formula & symmetry & functional & relative energy vs. C2/c ordering [meV/atom] \\
\hline
Li$_{2}$TiO$_{3}$ & Immm & DFT (PBE) & 21.00 \\